Q: What does DFT (PBEsol) give for Hf3N in R-3c?
A: The temperature coefficient of the phonon-limited resistivity at 300 K is 0.38 % per K.

Task: estimate the DFT (r2SCAN) result for RbSbSiO5 in Pna21.
Answer: formation energy from the elements -2.29 eV atom⁻¹

Q: What does DFT (r2SCAN) give for LiLaSbH in P3m1?
A: The formation energy from the elements is -1.06 eV atom⁻¹.

Task: estimate the the Wannier-Mott model (on r²SCAN's masses and permittivity) result for stannite Cu2ZnGeS4 in I-42m.
Answer: exciton Bohr radius (Wannier-Mott model) 33.6 angstrom and Wannier–Mott exciton Rydberg energy Ry* 0.027 eV

Task: estimate the DD-r²SCANH with spin-orbit coupling result for LaHgAlSe4 in Ama2.
Answer: calculated electronic band gap 2.39 eV

Task: estimate the r²SCAN+rVV10 result for LiTl3Bi in I4mm.
Answer: density 10.27 g/cm³, energy above the lowest-energy combination of other phases 56 meV per atom, cohesive energy 2.37 eV atom⁻¹ and D(EF) 0.33 per eV per atom

Q: What does DFT (PBEsol) give for NiSi3 in R3m?
A: The mean atomic volume is 14.8 Å3/atom.

Task: estimate the DFT (r2SCAN) result for Tl2HfF6 in R3m.
Answer: density 5.58 g/cm³ and cohesive energy 4.87 eV atom⁻¹

Q: What does DFT (r2SCAN) give for Zr3CTe in Cmcm?
A: The formation energy from the elements is -0.90 eV atom⁻¹.

Task: estimate the Boltzmann equation in r²SCAN result for sphalerite (ZnS) (temperature: 300).
Answer: average lattice thermal conductivity at 300 K (r2SCAN) 35.9 W/(m·K), r2SCAN BTE phonon thermal conductivity κph in the direction of poorest heat conduction at 300 K 35.90 W/(m·K), highest-to-lowest directional ratio of lattice thermal conductivity κl at 300 K obtained by solving the BTE with r2SCAN force constants 1.00, mean relative spectral width of the phonon modes at 300 K from Boltzmann transport theory at the r²SCAN level 1.8 % and fraction of the phonon thermal conductivity carried by interband tunneling at 300 K (r2SCAN BTE) 1 %
Experimentally, ZnS (F-43m) has a thermal conductivity of 0.27 W/(cm K) (cubic, 300 K).

Task: estimate the r²SCAN+D4 result for WO2(SO4) in Pc.
Answer: lowest optical phonon frequency 50 1/cm, wavenumber of the highest vibrational mode at the Brillouin zone center with TO–LO splitting 1462 1/cm, total hyperbolic bandwidth 551 1/cm and lowest polar phonon frequency 50 1/cm

Q: What does DFT (r2SCAN) give for LaPtPb in P-62m?
A: The density is 11.95 g/cm³, the energy above the lowest-energy combination of other phases is -46 meV per atom and the D(EF) is 0.39 per eV per atom.

Q: What does DFT (r2SCAN) give for CeTh2O4Se2 in I4/mmm?
A: The magnetic moment is 0.00 μB/atom.

Q: What does PBEsol, from the optical spectrum give for Mg4Al4Si3 in Immm (wavelength: 300, thickness: 10)?
A: The plasma frequency ωp of the free electrons is 7.55 eV.

Task: estimate the hybrid DFT (HSE06) result for 1T-PtS2.
Answer: calculated electronic band gap 1.23 eV
Experimentally, it has a band gap of 0.95 eV (layer-type structure).

Q: What does DFT (r2SCAN) give for KSrCu2P2 in P-3m1?
A: The magnetic moment is 0.00 μB/atom.

Q: What does DFT (r2SCAN) give for ThNiSi in P63/mmc?
A: The density is 9.07 g/cm³, the energy above the lowest-energy combination of other phases is 12 meV per atom, the cohesive energy is 5.91 eV atom⁻¹ and the D(EF) is 0.71 per eV per atom.

Q: What does hybrid DFT (HSE06) give for LaBiS2Cl2 in Pmn21?
A: The calculated minimum direct band gap is 2.58 eV.

Task: estimate the hybrid DFT (HSE06) result for LiSiAsS in P3m1.
Answer: calculated electronic band gap 2.22 eV

Q: What does DFT (r2SCAN) give for CdTh2N2 in I4/mmm?
A: The density is 9.09 g/cm³, the energy above the lowest-energy combination of other phases is -7 meV per atom, the cohesive energy is 5.92 eV atom⁻¹ and the D(EF) is 0.32 per eV per atom.

Q: What does r²SCAN+rVV10 give for RbCrI3 in C2/c?
A: The electron DOS mass is 5.82 mₑ, the m*e along the lightest axis is 1.52 mₑ, the vertical energy gap from the conduction band edge to the next band up is 2.11 eV, the DOS effective mass md* for holes is 5.02 mₑ, the smallest principal effective mass of holes is 2.58 mₑ and the mh* along the heaviest direction is 10.63 mₑ.

Q: What does r²SCAN+rVV10 give for TlNbO3 in P4mm?
A: The mean atomic volume is 15.2 Å3/atom.

Task: estimate the DFT (r2SCAN) result for Pt4SiH2 in I4/mmm.
Answer: formation energy from the elements -0.32 eV atom⁻¹

Task: estimate the r²SCAN, for the best-conducting or the mean polarisation result for Hf4CN3 in R-3m (remark: above a zero of ε1 at 2.89 eV that is too damped to count).
Answer: lowest plasmon energy ħω_p (highest-conductivity or averaged polarization) 19.30 eV